Calculated properties

pristine Al(111), W atom (in F5W; bonded to 5 F, and to 2 Al of the surface) of reacted WF6 (split into F5W (on Al) and F (on Al)), adsorbed at an areal density of 0.91/nm² by r2SCAN+rVV10 (remark: other products may be lower) → shortest W-F bond distance 1.85 Å, longest W–F bond 2.29 Å, shortest W(adsorbate)–Al(surface) bond length 2.55 Å, distance from W to the farthest surface Al atom bonded to it 3.11 Å, vertical distance above the highest heavy atom of the adsorbate-free surface 2.4 Å
bare Rh(111), W atom (bonded to 6 F, and to Rh of the surface) of intact adsorbed WF6, coverage 1.01 per nm² by r2SCAN+rVV10 → shortest W-F bond distance 1.87 Å, longest W–F bond 2.07 Å, d(W–Rh_surf) 2.35 Å, vertical distance above the highest heavy atom of the adsorbate-free surface 2.4 Å